Simulation summary

Q: What does r²SCAN-D4//PBE0-D3(BJ) give for the gas-phase reaction GeH3Et → GeH2 + C2H6 (remark: not checked against measurements)?
A: The 298 K reaction enthalpy is 144.7 kJ mol⁻¹.

Task: estimate the PBE0-D3(BJ) result for the gas-phase reaction Zr(N(CH3)2)3Cp → Zr(N(CH3)2)3 + Cp (remark: not checked against measurements).
Answer: ΔHr(T = 298 K) 391.7 kJ mol⁻¹ and ΔrS at 298 K, 1 bar 205 J/(mol K)

Q: What does PBE0-D3(BJ) give for the gas-phase reaction GaH2Et → GaH + C2H6 (remark: not checked against measurements)?
A: The 298 K reaction enthalpy is 45.8 kJ mol⁻¹ and the molar reaction entropy Δ_rS_m at 298 K and 1 bar is 114 J/(mol K).

Task: estimate the PBE0-D3(BJ) result for the gas-phase reaction Mo(OtBu)6 → Mo(OH)(OtBu)5 + Me2C=CH2 (remark: not checked against measurements).
Answer: 298 K reaction enthalpy 61.3 kJ mol⁻¹ and molar reaction entropy Δ_rS_m at 298 K and 1 bar 202 J/(mol K)

Task: estimate the CCSD(T)//PBE0-D3(BJ) result for the gas-phase reaction HCOOH → CO2 + H2 (remark: not checked against measurements).
Answer: ΔHr(T = 298 K) -14.8 kJ mol⁻¹

Task: estimate the r²SCAN+rVV10//PBE0-D3(BJ) result for the gas-phase reaction Al(N(CH3)2)3 → Al(CH3NCH2)(N(CH3)2)2 + H (remark: not checked against measurements).
Answer: ΔHr(T = 298 K) 358.3 kJ mol⁻¹

Q: What does PW6B95-D3(BJ)//ωB97X-D3(BJ) give for the gas-phase reaction MoO2Br2 + Si(OOH)(OSiH3)3 → MoO(OOSi(OSiH3)3)(OH)Br2 (second reactant: a molecular model of a hydroperoxide; surface modeled: silica) (remark: not checked against measurements; the new group bends back onto the metal, which a surface may not allow)?
A: The ΔHr(T = 298 K) is -32.3 kJ mol⁻¹.

Task: estimate the ωB97M(2)//PBE0-D3(BJ) result for the gas-phase reaction Nb(NtBu)(OiPr)3 → Nb(NtBu)H(OiPr)2 + Me2CO (remark: not checked against measurements).
Answer: 298 K reaction enthalpy 196.2 kJ mol⁻¹

Task: estimate the r²SCAN-D4//PBE0-D3(BJ) result for the gas-phase reaction SnMe3Et → SnHMe3 + C2H4 (remark: not checked against measurements).
Answer: 298 K reaction enthalpy 110.1 kJ mol⁻¹

Q: What does PBE0-D3(BJ) give for the gas-phase reaction NbF5 + H2 → NbHF4 + HF (remark: not checked against measurements)?
A: The 298 K reaction enthalpy is 146.6 kJ mol⁻¹ and the molar reaction entropy Δ_rS_m at 298 K and 1 bar is 33 J/(mol K).

Q: What does ωB97M-V//ωB97X-D3(BJ) give for the gas-phase silylation reaction NbBr₅ + SiH₄ → Nb(SiH₃)Br₄ + HBr (remark: not checked against measurements)?
A: The ΔHr(T = 298 K) is 78.1 kJ mol⁻¹, the Gibbs free energy of reaction at 100 °C and 1 bar is 73.1 kJ mol⁻¹, the Gibbs free energy of reaction at 200 °C and 1 bar is 71.7 kJ mol⁻¹, the Gibbs free energy of reaction at 300 °C and 1 bar is 70.2 kJ mol⁻¹ and the Gibbs free energy of reaction at 400 °C and 1 bar is 68.6 kJ mol⁻¹.

Q: What does r²SCAN-D4//PBE0-D3(BJ) give for the gas-phase reaction Si(NEtMe)(OMe)3 → SiH(OMe)3 + MeN=CHMe (remark: not checked against measurements)?
A: The 298 K reaction enthalpy is 146.9 kJ mol⁻¹.